First-principles data

We ran r2SCAN meta-GGA on HfMn2As2 [I4/mmm] (biaxial ε∥ = +1%, (110) plane) and found that its cell volume per atom is 14.9 Å3/atom.
We ran r2SCAN meta-GGA on GGG (Gd3Ga5O12) and found that its E_form is -2.77 eV/atom.
When FeNi4Cu2 [C2/m] is calculated with r2SCAN meta-GGA, the ⟨dNN⟩ (Fe site, 12-fold coordination) is 2.495 Å.
When C2H2N6O4 [P2_1/c] (at 2 GPa) is calculated with HSE06+D3(BJ) (remark: doubtful), the mh* (harmonic average over directions) is 5.056 m0.
We ran r2SCAN+rVV10 on PbLa2ZrO6 [R32] and found that its E_form is -2.90 eV/atom.
When Cd4La3YPd8 [R-3m] is calculated with MS-B86bl, the density of electronic states g(E) within roughly 0.4 eV on either side of the Fermi level is 0.470 states/eV per atom.
When KTlAu2I4 [I222] (biaxial ε∥ = -1.2%, (010) plane) is calculated with HSE06 hybrid DFT, the conduction-band effective mass is 0.76 m0.
We ran SevenNet-l3i5 (machine-learned potential) on NbCo6Al5 [Cmmm] and found that its E_form is -0.56 eV/atom.
When SnSb2O6 [C2/c] (biaxial ε∥ = -0.8%, (001) plane) is calculated with DFT (PBEsol), the strain energy Es is 1.314 meV per atom and the average in-plane stress (σxx + σyy)/2 (tensile > 0) is -1.780 GPa.
We ran r2SCAN meta-GGA on LaHgSbS [R-3m] (biaxial ε∥ = -2.4%, (0001) plane) and found that its cell volume per atom is 28.3 Å3/atom.
When ordered Sr0.5Ca0.5Se2 [C2/m] is calculated with DFT (PBEsol), the cell volume per atom is 27.5 Å3/atom.
When Au3Ag4Cu2Bi3 [P3m1] is calculated with DFT (PBEsol) (remark: doubtful), the density of electronic states g(E) within roughly 0.4 eV on either side of the Fermi level is 0.308 states/eV per atom.